DFT results

## hexagonal CrNbS4 (P-6m2, #187), +1% biaxial strain in the (0001) plane
rev-vdW-DF2 results
remark: doubtful
density of states within about 0.2 eV of the Fermi energy: 0.517 states/eV per atom
E(ε) − E(0): 2.701 meV atom⁻¹
average in-plane stress (tensile positive): 2.307 GPa